Calculated properties

KNa2HgF6 (space group R3) by r2SCAN -> states at Fermi level with spin-orbit coupling 1.00 per eV per atom